Task: estimate the HSE06 result for an O vacancy with added 2 H near the interface of amorphous HfO2 on amorphous In2O3 (2.4 Å into the amorphous In2O3 from interface 1) (remark: one site in one model; shallow levels aren't counted; the passivant doesn't stay bonded at the defect; a nearby site is lower; a lower state of another sort isn't counted).
Answer: stable charge q between the valence and conduction band edges of a-In2O3 4 e